DFT results

| crystal | space group | case | functional | formation enthalpy [eV per atom] | experiment |
|---|---|---|---|---|---|
| orthorhombic RbBaAuO2 | Cmmm, No. 65 | - | r²SCAN | -1.7 | - |
| tetragonal CsNaS | P4/nmm, No. 129 | - | r2SCAN+rVV10 | -1.3 | - |
| orthorhombic iron trifluoride | Imma, No. 74 | - | r2SCAN+U | -2.6 | FeF3 (D0_12, R-3c): formation enthalpy = -1041.8 kJ/mol, or -2.6994 eV/atom (298 K) |
| LiTlZnSe2 | P3m1 | - | r²SCAN | -0.9 | - |
| hexagonal BaRhSb | P-6m2, No. 187 | - | r²SCAN | -0.8 | - |
| Mn2PN3 | P1 | - | r2SCAN+rVV10 | -0.6 | - |
| NaPd3SiP | Imm2 | - | r²SCAN | -0.6 | - |
| tetragonal Cs2CaH2Cl2 | I4/mmm, No. 139 | - | HSE | -1.4 | - |
| chalcopyrite copper gallium telluride | - | - | r²SCAN | -0.3 | formation enthalpy = -168.2 kJ/mol |
| tetragonal Tl2CdSnTe4 | I-42m, No. 121 | - | HSE | -0.4 | - |
| orthorhombic Cs2As3 | Fmmm, No. 69 | - | r²SCAN | -0.6 | - |
| tetragonal YCo2B2C | I4/mmm, No. 139 | - | r²SCAN | -0.4 | - |
| hexagonal NaNbO2 | P63/mmc, No. 194 | - | r²SCAN | -2.4 | - |
| GdScWO6 | Pna21 | - | PBE0 | -3.1 | - |
| rhombohedral MnZr(BO3)2 | R-3, No. 148 | - | GGA-PBE | -2.5 | - |
| hexagonal YZn9 | P6/mmm, No. 191 | treated as non-magnetic | r²SCAN | -0.1 | - |
| orthorhombic Mn6Au2Sn | Fmmm, No. 69 | - | r²SCAN | -0.2 | - |
| tetragonal Na2Li5Ca4Bi5 | I-4, No. 82 | - | r²SCAN | -0.8 | - |
| BaLaCuS3 | Cmcm | - | GGA-PBE | -1.7 | - |
| NaLi4Cu3O12 | C2/m | - | r²SCAN | -1.0 | - |
| monoclinic Na4Fe5O10 | C2/m, No. 12 | - | r2SCAN+U | -1.7 | - |
| monoclinic Al3PSe3 | Cm, No. 8 | - | HSE | -0.9 | - |
| tetragonal Be2SeS | I-42d, No. 122 | - | r2SCAN+rVV10 | -1.1 | - |
| tetragonal Ac6Mn4P4O7 | P-4m2, No. 115 | - | r²SCAN | -2.5 | - |